AlC2Zr3 MAX phase | DFT-PBEsol | electronic density of states near the Fermi level (within about 0.4 eV): 0.317 states/eV per atom